{"compound": "TiO₂", "space_group": "C2/m", "method": "r²SCAN+U", "shear modulus [GPa]": 66, "Young's modulus [GPa]": 177, "expt.": "TiO2 (phase not stated): Young's modulus 293 GPa; TiO2 (tetragonal): shear modulus 113 GPa (293 K, polycrystal average from single-crystal data)"}
{"compound": "GdCu3Mn4O12", "space_group": "Im-3", "method": "DFT-r2SCAN", "shear modulus [GPa]": 114, "Young's modulus [GPa]": 294}
{"compound": "Mg₂Sr₂ON₂", "space_group": "R-3m", "method": "DFT-r2SCAN", "shear modulus [GPa]": 70, "Young's modulus [GPa]": 171}
{"compound": "Sc3AsSe3", "space_group": "Pm-3m", "method": "r²SCAN+rVV10", "shear modulus [GPa]": 54, "Young's modulus [GPa]": 133}
{"compound": "WNb₂Bi₂KCsO₁₂", "space_group": "C2", "method": "DFT-r2SCAN", "shear modulus [GPa]": 20, "Young's modulus [GPa]": 52}
{"compound": "Zr₅Si₂SbO", "space_group": "Cmcm", "method": "DFT-r2SCAN", "shear modulus [GPa]": 88, "Young's modulus [GPa]": 221}
{"compound": "SrRaSi₂N₄", "space_group": "P2₁/c", "method": "r²SCAN+rVV10", "shear modulus [GPa]": 27, "Young's modulus [GPa]": 74}
{"compound": "BaSi₂S₅", "space_group": "I-42d", "method": "DFT-r2SCAN", "shear modulus [GPa]": 16, "Young's modulus [GPa]": 42}
{"compound": "BaSiO₃", "space_group": "Pnma", "method": "DFT-r2SCAN", "shear modulus [GPa]": 37, "Young's modulus [GPa]": 96}
{"compound": "MoIr5Pt3", "space_group": "Imm2", "method": "DFT-r2SCAN", "shear modulus [GPa]": 171, "Young's modulus [GPa]": 436}
{"compound": "ScHf2TaC4", "space_group": "P4/mmm", "method": "DFT-r2SCAN", "shear modulus [GPa]": 188, "Young's modulus [GPa]": 449}
{"compound": "BeTa₄B₇", "space_group": "P6₃/mmc", "method": "DFT-r2SCAN", "shear modulus [GPa]": 237, "Young's modulus [GPa]": 563}
{"compound": "Ti3O", "space_group": "P-31c", "method": "r²SCAN+rVV10", "shear modulus [GPa]": 54, "Young's modulus [GPa]": 146}
{"compound": "Al₄Si₁₃C₁₅PN₃", "space_group": "P3", "method": "DFT-r2SCAN", "shear modulus [GPa]": 181, "Young's modulus [GPa]": 427}
{"compound": "AlW₂V₂C₃", "space_group": "P6₃/mmc", "method": "DFT-r2SCAN", "shear modulus [GPa]": 128, "Young's modulus [GPa]": 328}
{"compound": "pyrochlore Lu₂Ge₂O₇", "space_group": "Fd-3m", "method": "DFT-r2SCAN", "shear modulus [GPa]": 131, "Young's modulus [GPa]": 328}
{"compound": "Ba₄Ce₄O₁₃", "space_group": "Pm", "method": "DFT-r2SCAN", "shear modulus [GPa]": 50, "Young's modulus [GPa]": 130}
{"compound": "MgFrSb", "space_group": "P4/nmm", "method": "DFT-r2SCAN", "shear modulus [GPa]": 13, "Young's modulus [GPa]": 31}
{"compound": "Sn₂LiCs", "space_group": "P1", "method": "r²SCAN+rVV10", "shear modulus [GPa]": 10, "Young's modulus [GPa]": 24}
{"compound": "CsTi4Ru10Al4Sb2", "space_group": "I4/mmm", "method": "DFT-r2SCAN", "shear modulus [GPa]": 56, "Young's modulus [GPa]": 138}
{"compound": "TcTa₁₅Ba₈O₄₇F", "space_group": "P1", "method": "DFT-r2SCAN", "shear modulus [GPa]": 38, "Young's modulus [GPa]": 101}
{"compound": "NbTi₂B₄", "space_group": "Imm2", "method": "DFT-r2SCAN", "shear modulus [GPa]": 224, "Young's modulus [GPa]": 519}
{"compound": "wurtzite BeSe", "space_group": "P63mc", "method": "r²SCAN+rVV10", "shear modulus [GPa]": 56, "Young's modulus [GPa]": 137}
{"compound": "Pd₂CsGeAs", "space_group": "P2₁/m", "method": "DFT-r2SCAN", "shear modulus [GPa]": 13, "Young's modulus [GPa]": 35}
{"compound": "La₃Si₆N₁₁", "space_group": "P4bm", "method": "DFT-r2SCAN", "shear modulus [GPa]": 104, "Young's modulus [GPa]": 258}
{"compound": "Ir₉Co₅Mn₂", "space_group": "P-6m2", "method": "DFT-r2SCAN", "shear modulus [GPa]": 128, "Young's modulus [GPa]": 330}
{"compound": "Ir₃Pb₅O₁₄", "space_group": "R-3m", "method": "DFT-r2SCAN", "shear modulus [GPa]": 76, "Young's modulus [GPa]": 192}
{"compound": "Zr₄LaBa₃Sb₄", "space_group": "P4/nmm", "method": "DFT-r2SCAN", "shear modulus [GPa]": 16, "Young's modulus [GPa]": 39}
{"compound": "NiNb", "space_group": "R-3m", "method": "DFT-r2SCAN", "shear modulus [GPa]": 102, "Young's modulus [GPa]": 264, "expt.": "NiNb (amorphous): Young's modulus 132 GPa (298 K)"}
{"compound": "Zr₉Sc₄S₂₄", "space_group": "P-3m1", "method": "r²SCAN+rVV10", "shear modulus [GPa]": 35, "Young's modulus [GPa]": 87}
{"compound": "L10 ZnPt", "space_group": "P4/mmm", "method": "DFT-r2SCAN", "shear modulus [GPa]": 72, "Young's modulus [GPa]": 193}
{"compound": "Al₂Zn₁₂CuCs", "space_group": "P-62m", "method": "r²SCAN+rVV10", "shear modulus [GPa]": 20, "Young's modulus [GPa]": 53}